We ran PBEsol + Landauer transport on the (42-63) twin boundary in hcp Ru (remark: the same calculation in r2SCAN missed its lab check) and found that its resistance-area product is 0.782 fΩ m², its R̄ is 54.8 % and its conductance per area from the Landauer formula is 0.7007 ×10¹⁵ S/m².